Simulation summary

Within r2SCAN+U+rVV10, FeO₆RhS in No. 2 is found to have a largest atom-resolved magnetic moment of 3.95 μ_B, a spontaneous magnetization of 0.00 T and an energy advantage of parallel spin alignment over the best alternative arrangement of -83 meV per magnetic atom. CaLaMnNbO6 in P21 was studied in r2SCAN+U, where its theoretical Eg (direct) equals 2.57 eV. Within r2SCAN+rVV10, NPTi₂ in No. 129 is found to have a formation energy per atom of -1.3 eV/atom. Hf2Ta5W6 in R-3m was studied in r2SCAN, where its ρ equals 16.69 g/cc, its energy above the convex hull of competing phases equals 59 meV/atom, its crystal binding energy relative to isolated atoms equals 7.77 eV/atom and its DOS at the Fermi level equals 0.44 per eV per atom. Within r2SCAN+U, HgNi₃O₄ in No. 164 is found to have a largest atom-resolved magnetic moment of 1.67 μ_B, a spontaneous magnetization of 0.00 T and an energy advantage of parallel spin alignment over the best alternative arrangement of -69 meV per magnetic atom. Mn₂₃Ni₇O₄₀ in No. 5 was studied in r2SCAN+U, where its ρ equals 5.09 g/cc and its energy above the convex hull of competing phases equals 11 meV/atom. Ga3MoO6 in Cm was studied in r2SCAN+U, where its V/N equals 11 Å³/atom. Within HSE06, spinel Cr₂S₄Zn in No. 227 is found to have a theoretical band-gap energy of 1.7 eV. GaMn₄ in No. 166 was studied in r2SCAN, where its ρ equals 6.60 g/cc, its crystal binding energy relative to isolated atoms equals 3.28 eV/atom and its DOS at the Fermi level equals 0.676 per eV per atom. Within r2SCAN+rVV10, GeSiN2S in C2 is found to have a formation energy per atom of -0.7 eV/atom. Ga₂MgP₄Zn₂ in No. 160 (spin polarisation off) was studied in r2SCAN+rVV10, where its ρ equals 3.97 g/cc and its crystal binding energy relative to isolated atoms equals 3.28 eV/atom. CaLa₂Te₄ in No. 122 (gap: HSE06, wavelength: 589, thickness: 500) was studied in r2SCAN, where its theoretical Kane energy at the minimum direct band gap equals 0.20 eV.